DFT results

| compound | symmetry | method | mean distance from the Ga site to its 4 nearest neighbours [Å] |
|---|---|---|---|
| C10H6Ga2F4N4 | C2/m | HSE06+D3 | 1.841 |
| Ga2MgSe2S2 | No. 5 | r2SCAN meta-GGA | 2.362 |